First-principles data

A Zn atom (bonded to 5 O at 1.94 to 2.22 Å) in a-InZnO (In:Zn = 1:3) (defect-free, quenched sample 2) was studied in r2SCAN with semicore states (remark: such values missed their lab check; a learned potential made the glass), where its nuclear quadrupole coupling constant C_Q of ⁶⁷Zn equals -10.6 MHz.